DFT results

* α-quartz-type beryllium difluoride(0001) surface, 8.7 Å thick film: SevenNet-0 (machine-learned potential) specific surface energy 0.8 J/m^2